Calculations on a C DB (C3≡C•, central C on a top-layer Si site) near the SiO₂/4H-SiC interface (polar faces, model 4) (0.9 Å into the 4H-SiC from interface 1, the Si face, (0001), of 4H-SiC against SiO2, total charge 0, reaction: C-H + HF → C-F + H2) with HSE06 (remark: one path at one site in one model; an end point may not be fully relaxed; more than one step, with one saddle converged; a lower spin state wasn't relaxed; not checked against measurements) yield a forward activation energy of 4.19 eV and a reverse activation energy of 3.12 eV.